Computed values

| formula | space group | functional | O 2p electron count per atom (filled states) | occupied O 2p band centre relative to the VBM [eV] |
|---|---|---|---|---|
| Sr5Pb3ZnO12 | P-62m | r²SCAN | 5.1 | -1.26 |